Computed values

intermetallic Fe2Co2Pd, (101) film, approximately 11 Å thick, indexed in the unit cell of the ordered structure by DFT-PBEsol -> calculated VBM–CBM gap 0.00 eV